Pt3Ge2 in Cmcm; r2SCAN; B_0: 188 GPa
CaPt₂B (calcium platinum boride) in P6₂22, No. 180; r2SCAN; ΔH_f: -0.88 eV/atom
KAg₃Te₂ (potassium silver telluride) in C2/m, No. 12, (001) face; r²SCAN+rVV10; ionization energy: 3.00 eV
CeB₂C in R3̄m, No. 166; r2SCAN; ΔH_f: -0.60 eV/atom